{"formula": "pristine Mo(110)", "case": "surface Mo atom (bonded to 10 Mo, and to F of the adsorbate; level with the adsorbate-free surface's top heavy atom; one of 4 alike) beside reacted F2 (split into 2 × F (on Mo)), surface concentration Γ = 0.89 nm⁻²", "xc": "RPBE ΔSCF on r2SCAN+rVV10 geometries", "remark": "its lab check passed, but had no case like this; other products may be lower", "binding energy E_b of the molybdenum 3d5/2 level with respect to the Fermi energy after calibration to one experimental line [eV]": 227.85, "ΔBE(Mo 3d5/2) vs. the substrate peak [eV]": -0.05}